First-principles data

With r2SCAN, we obtain for monoclinic RuNiSi2 (P21) an ε_2^inter(3 eV) of 16 and an ε_2^inter(5 eV) of 13.

Calculations on orthorhombic GeS (P212121) with r2SCAN yield an avg. Bader charge (Ge) of 0.87 e and an avg. Bader charge (S) of -0.87 e.

With r2SCAN, we obtain for hexagonal ZnNiNb (P63/mmc) a bare plasma frequency ω_pl of 4.69 eV, an rms band velocity at the Fermi level of 5.99 ×10⁵ m/s, a ρ_0λ product of 14.9 ×10⁻¹⁶ Ω m², a minimum plasma frequency of 2.81 eV, an ω_p,max of 7.09 eV and a best-axis ρλ of 8.14 ×10⁻¹⁶ Ω m².

With r2SCAN+rVV10, we obtain for rhombohedral AuK5Sb2 (R-3m) a formation enthalpy of -0.58 eV per atom.

With r2SCAN+rVV10, we obtain for LaZrSe3 (Cmcm) a bare plasma frequency ω_pl of 2.57 eV, an rms band velocity at the Fermi level of 4.46 ×10⁵ m/s, a ρ_0λ product of 35.1 ×10⁻¹⁶ Ω m², a minimum plasma frequency of 1.17 eV, an ω_p,max of 3.65 eV and a best-axis ρλ of 18.4 ×10⁻¹⁶ Ω m².

Calculations on tetragonal PtIr2Rh (P4mm) with r2SCAN yield a formation enthalpy of -0.01 eV per atom.

Calculations on monoclinic Co2Mg3La3 (C2/m) with r2SCAN yield a bare plasma frequency ω_pl of 2.02 eV, an rms band velocity at the Fermi level of 2.43 ×10⁵ m/s, a ρ_0λ product of 32.1 ×10⁻¹⁶ Ω m², a minimum plasma frequency of 1.54 eV, an ω_p,max of 2.37 eV and a best-axis ρλ of 25.1 ×10⁻¹⁶ Ω m².

Calculations on TaRhIrPd (Pmmm) with r2SCAN yield an ε_2^inter(0.5 eV) of 20, an ε_2^inter(0.75 eV) of 29, an ε_2^inter(1 eV) of 32, an ε_2^inter(1.25 eV) of 33, an ε_2^inter(1.5 eV) of 30 and an ε_2^inter(2 eV) of 35.

With r2SCAN+rVV10, we obtain for K3InSb2 (Ibam) a DOS-weighted average of E − E_VBM over occupied Sb 5s states of -8.01 eV, a Sb 5p orbital occupancy per atom of 4.2 and a DOS-weighted average of E − E_VBM over occupied Sb 5p states of -0.96 eV.

With r2SCAN+rVV10, we obtain for C17H12N2O4 (P-1) an electron DOS mass m_de of 11 m_0, a conduction band effective density of states N_c at room temperature of 9e+20 per cm³, an energy separation between the two lowest conduction bands of 0.02 eV, a m_h of 16 m_0, a density-of-states mass m_d* for holes of 8.4 m_0 and a N_v at room temperature of 6.1e+20 per cm³.

Calculations on YFe2Al10 (Cmcm) with r2SCAN yield a shortest Fe–Al bond length of 2.50 Å, a first-neighbor distance r(Al–Al) of 2.55 Å and a shortest Y–Al bond length of 3.09 Å.

With r2SCAN, we obtain for orthorhombic Pd5RuSc6 (Cmmm) a real part of the dielectric function at 633 nm of -3.3 and an ε″(633 nm) of 8.5.

With r2SCAN, we obtain for trigonal BaSiTeO6 (P-31c) a mean atomic volume of 14.0 A^3/atom.

Calculations on Cu3Au-type Pd3Mn with r2SCAN yield a Mn 3d orbital occupancy per atom of 5.4, a band center ε_3d − E_F of occupied Mn states of -2.98 eV, a Pd 4d orbital occupancy per atom of 9.4 and a band center ε_4d − E_F of occupied Pd states of -2.70 eV.

Calculations on hexagonal PdZr5Sb3 (P63/mcm) with r2SCAN yield a formation enthalpy of -0.83 eV per atom.

Calculations on monoclinic Al3Au2MgCa2 (Cm) with r2SCAN yield a formation enthalpy of -0.60 eV per atom.